Computed values

According to transition-state theory on r²SCAN+rVV10, the reaction Mo(CO)6 → Mo(CO)6* (between the inhibitors) at a full inhibitor layer of butyl(dimethylamino)dimethylsilane (bound by SiMe2(nBu)(NMe2) → SiC8H20N* + ½ H2; 2.0 per nm²) on bare tungsten(110) (at a gas pressure of 10 Pa, in a 1.48 nm² simulation cell) (remark: not checked against measurements; from a constrained structure, not a true saddle; the inhibitors move aside, over an unknown barrier; the top may be a constrained point on the way into the layer; with estimated vibrations) has an activation energy of the reaction from the adsorbed state, from the local Arrhenius slope at 250 °C of 1.54 eV, a log10 of the frequency factor for reaction of the adsorbed molecule in s⁻¹ at 250 °C of 10.4, a log10 of the rate constant from the adsorbed state in s⁻¹ at 250 °C of -4.5, a base-10 logarithm of the reverse rate coefficient in s⁻¹ at 250 °C of -32.2 and a log10 of the reactive sticking probability at 250 °C of -16.5.

At the transition-state theory on rev-vdW-DF2//r²SCAN+rVV10 level, the reaction HfCp(OMe)3 → C8H13HfO3* + H* (by C-H scission; HfCp(OMe)3 = (cyclopentadienyl)trimethoxohafnium) on bare molybdenum(110) (at a gas pressure of 10 Pa, in a 1.12 nm² simulation cell) (remark: this method missed its lab check on sticking probabilities) shows an activation energy of the reaction from the adsorbed state, from the local Arrhenius slope at 250 °C of 0.18 eV, a log10 of the rate constant from the adsorbed state in s⁻¹ at 250 °C of 10.7, a base-10 logarithm of the reverse rate coefficient in s⁻¹ at 250 °C of 5.5 and a log10 of the reactive sticking probability at 250 °C of 0.0.

According to transition-state theory on rev-vdW-DF2//r²SCAN+rVV10, the reaction [C4H9S]* + MoCl5 → Cl* + [C4H9S]MoCl4 at a full inhibitor layer of butanethiol (bound by BuSH → C4H9S* + H*; 5.1 per nm²) on bare TiSi2(001) in the C54 phase (at a gas pressure of 10 Pa, in a 1.57 nm² simulation cell) (remark: not checked against measurements; each molecule is taken to wait as the bound ion; from a constrained structure, not a true saddle; other bonds change too; the adsorbed precursor is ionized, so this holds only at about one per cell; the slab has a lower form; with estimated vibrations) has an activation energy of the reaction from the adsorbed state, from the local Arrhenius slope at 400 °C of 1.61 eV and a log10 of the rate constant from the adsorbed state in s⁻¹ at 400 °C of -1.3.

At the transition-state theory on HSE06-D3(BJ)//r²SCAN+rVV10 level, the reaction [C2H3O2]* + MoCp2H2 → H* + [C2H3O2]MoH(C5H5)2* (MoCp2H2 = bis(cyclopentadienyl)dihydridomolybdenum) at a full inhibitor layer of acetic acid (bound by AcOH + OH* → C2H3O2* + H2O; 5.4 per nm²), less one molecule per cell, on amorphous Al2O3 with 7.2 OH per nm² (1.11 nm² cell, gas at 10 Pa) (remark: not checked against measurements; from a constrained structure, not a true saddle; one patch of a glass that a learned potential made; the reference layer relaxed to a lower form; the slab has a lower form; with estimated vibrations) shows an activation energy of the reaction from the adsorbed state, from the local Arrhenius slope at 250 °C of 2.08 eV, a log10 of the rate constant from the adsorbed state in s⁻¹ at 250 °C of -7.7, a base-10 logarithm of the reverse rate coefficient in s⁻¹ at 250 °C of 11.7 and a log10 of the forward rate per site in s⁻¹ at 250 °C, ignoring the reverse reaction of -13.4.

At the transition-state theory on r²SCAN+rVV10 level, the reaction MoO2Br2 → MoO2Br* + Br* at a full inhibitor layer of acetylacetone (enol) (bound by Hacac → C5H7O2* + ½ H2; 3.4 per nm²), less one molecule per cell, on clean TiN(100) surface (at a gas pressure of 10 Pa, in a 1.78 nm² simulation cell) (remark: not checked against measurements; from a constrained structure, not a true saddle; the adsorbed precursor is ionized, so this holds only at about one per cell; the top may be a constrained point on the way into the layer; with estimated vibrations) shows an activation energy of the reaction from the adsorbed state, from the local Arrhenius slope at 400 °C of 0.03 eV, a log10 of the frequency factor for reaction of the adsorbed molecule in s⁻¹ at 400 °C of 12.6 and a log10 of the rate constant from the adsorbed state in s⁻¹ at 400 °C of 12.4.

According to transition-state theory on HSE06-D3(BJ)//r²SCAN+rVV10, the reaction N-H* + Ru(C6H6)(chd) → N-Ru(C6H6)(chd·H)* (Ru(C6H6)(chd) = (benzene)(1,3-cyclohexadiene)ruthenium) at a full inhibitor layer of acetic acid (bound by AcOH + NH2* → C2H3O2* + NH3; 4.3 per nm²) on amorphous Si3N4 with 4.3 NH2 and 4.3 NH per nm² (1.16 nm² cell, gas at 10 Pa) (remark: not checked against measurements; a spectator ligand has slipped on or left its metal; its edge-sharing tetrahedra may be unusually reactive; one patch of a glass that a learned potential made; the slab has a lower form; with estimated vibrations) has an activation energy of the reaction from the adsorbed state, from the local Arrhenius slope at 250 °C of 2.24 eV, a log10 of the rate constant from the adsorbed state in s⁻¹ at 250 °C of -8.3, a base-10 logarithm of the reverse rate coefficient in s⁻¹ at 250 °C of 10.1 and a log10 of the forward rate per site in s⁻¹ at 250 °C, ignoring the reverse reaction of -14.9.

At the transition-state theory on rev-vdW-DF2//r²SCAN+rVV10 level, the reaction [C6H5N]H* + RuO4 → [C6H5N]ORuO2(OH)* at a full inhibitor layer of aniline (bound by aniline → C6H6N* + ½ H2; 5.4 per nm²) on bare copper(111) (at a gas pressure of 10 Pa, in a 1.48 nm² simulation cell) (remark: not checked against measurements; with estimated vibrations) shows an activation energy of the reaction from the adsorbed state, from the local Arrhenius slope at 250 °C of 0.61 eV, a log10 of the rate constant from the adsorbed state in s⁻¹ at 250 °C of 5.7, a base-10 logarithm of the reverse rate coefficient in s⁻¹ at 250 °C of -0.1 and a log10 of the reactive sticking probability at 250 °C of -5.8.

At the transition-state theory on HSE06-D3(BJ)//r²SCAN+rVV10 level, the reaction C4H9S* + H2 → BuSH + H* at a full inhibitor layer of butanethiol (bound by BuSH + OH* → C4H9S* + H2O; 3.3 per nm²) on amorphous HfO2 with 6.7 OH per 100 Å² of surface (at a gas pressure of 10 Pa, in a 1.19 nm² simulation cell) (remark: r2SCAN+rVV10 missed its lab check on layers' densities and losses; one patch of a glass that a learned potential made) shows an activation energy of the reaction from the adsorbed state, from the local Arrhenius slope at 250 °C of 1.80 eV, a log10 of the rate constant from the adsorbed state in s⁻¹ at 250 °C of -6.8, a base-10 logarithm of the reverse rate coefficient in s⁻¹ at 250 °C of 11.8, a log10 k_des (k_des in s⁻¹) for the gaseous product at 250 °C of 12.1 and a log10 of the reactive sticking probability at 250 °C of -20.3.